Simulation summary

La4Y4Bi3Sb (I4mm) | r2SCAN+D3(BJ)+SOC | calculated band gap 0.00 eV
Hf4AlP (I422), (100) surface, 16.3 Å film | HISS | calculated band gap 0.00 eV
monoclinic Mg3ZnO4 (Cm), (010) slab, film thickness 6.6 Å | HSE06 | calculated band gap 4.11 eV
tetragonal Y2Sc4Sn3O2 (I4/mmm), (101) slab, film thickness 4.3 Å | PBEsol | calculated band gap 0.00 eV
orthorhombic InAlS2Se (Cmc21) | GW (G0W0 from PBE) | calculated band gap 2.76 eV
InBN2 (I-42d) | HSEsol | calculated band gap 3.09 eV
Ag2PdSn (P-6m2), (11-20) surface, 6.0 Å film | r2SCAN+SOC | calculated band gap 0.00 eV
ReB2-type tungsten diboride, (10-10) slab, film thickness 7.6 Å | LDA | calculated band gap 0.00 eV
double perovskite barium holmium niobate | r2SCAN-L | calculated band gap 2.27 eV
orthorhombic Li2CuAgO4 (Pmm2) | HSE06 | calculated band gap 0.00 eV
monoclinic Hf2PtGe2 (C2/m), (010) slab, film thickness 6.1 Å | r2SCAN | calculated band gap 0.00 eV
monoclinic LiPoO2Br (P21/m), (010) slab, film thickness 4.1 Å | PBEsol | calculated band gap 2.77 eV
Sr5AgZn4 (P4/mmm), (110) surface, 8.1 Å film | r2SCAN | calculated band gap 0.00 eV
hexagonal Mn4AlSnC2 (P-6m2), (11-20) slab, film thickness 4.4 Å | HSE06 (remark: not the ground state) | calculated band gap 0.00 eV
orthorhombic TiMo3 (Cmmm), (010) slab, film thickness 6.7 Å | HSE06 | calculated band gap 0.00 eV
ScZrGe4 (Amm2), (010) surface, 5.7 Å film | r2SCAN | calculated band gap 0.00 eV